DFT results

AmN [Fm3̄m] by r2SCAN → minimum Am–N interatomic distance 2.50 angstrom
PaRbO₂S [P4mm] by r2SCAN → minimum Pa–O interatomic distance 2.18 angstrom, minimum Pa–S interatomic distance 2.69 angstrom, minimum Rb–S interatomic distance 3.10 angstrom
Ni₂PrGe₂ [I4/mmm] by r2SCAN → minimum Ni–Ge interatomic distance 2.36 angstrom, minimum Pr–Ge interatomic distance 3.21 angstrom
In₅S₇ [C2/m] by r2SCAN → minimum In–S interatomic distance 2.48 angstrom
Sn₃RuLa [Pm3̄n] by r2SCAN → minimum Ru–Sn interatomic distance 2.70 angstrom, minimum La–Sn interatomic distance 3.42 angstrom
MgCa₃Sr₂ [Cmmm] by r2SCAN → minimum Ca–Mg interatomic distance 3.54 angstrom, minimum Sr–Ca interatomic distance 3.72 angstrom
NbTi₃S₆ [R3̄] by r2SCAN → minimum Ti–S interatomic distance 2.45 angstrom, minimum Nb–S interatomic distance 2.50 angstrom
Ag₂Mg₃Ca [P6/mmm] by r2SCAN → minimum Mg–Ag interatomic distance 2.83 angstrom, minimum Ca–Ag interatomic distance 3.42 angstrom
UInMgCl₆ [P3̄1c] by r2SCAN+U → minimum Mg–Cl interatomic distance 2.53 angstrom, minimum U–Cl interatomic distance 2.78 angstrom, minimum In–Cl interatomic distance 3.20 angstrom
Ru₂NiHfB [P4/mmm] by r2SCAN → minimum Ni–B interatomic distance 1.91 angstrom, minimum Ru–B interatomic distance 2.06 angstrom, minimum Hf–Ru interatomic distance 2.81 angstrom
Cu₂F₃ [Imm2] by r2SCAN → minimum Cu–F interatomic distance 1.97 angstrom
NiAsS [Pmn2₁] by r2SCAN → minimum Ni–S interatomic distance 2.30 angstrom, minimum As–S interatomic distance 2.31 angstrom
Fe₅MnW₂B₂ [P4/mbm] by r2SCAN → minimum Fe–B interatomic distance 2.07 angstrom, minimum W–B interatomic distance 2.40 angstrom, minimum Mn–Fe interatomic distance 2.43 angstrom
CoFeMn₂P₂ [Pmc2₁] by r2SCAN → minimum Co–P interatomic distance 2.18 angstrom, minimum Fe–P interatomic distance 2.21 angstrom, minimum Mn–P interatomic distance 2.49 angstrom
Al₂Au₃Cu₃ [Immm] by r2SCAN → minimum Au–Al interatomic distance 2.58 angstrom, minimum Cu–Au interatomic distance 2.62 angstrom, shortest Cu–Cu distance 2.63 angstrom
C₁₁H₂₂N₂S₄ [P2₁] by r2SCAN+rVV10 → minimum C–H interatomic distance 1.09 angstrom, minimum C–N interatomic distance 1.34 angstrom, minimum C–S interatomic distance 1.67 angstrom